DFT results

When ordered CsGaBr₀.₅Cl₂.₅ [P1, #1] (biaxially strained by +1% in the (001) plane) is calculated with DFT-PBEsol, the d_max from Cs to its first coordination shell is 3.889 Å and the lattice strain perpendicular to the (001) planes is -0.356 %.